Compound	Symmetry	System	Theory	Electron effective mass [m_e]
Na2Zn2O3	P43212	+1% biaxial strain in the (100) plane	r2SCAN meta-GGA	0.29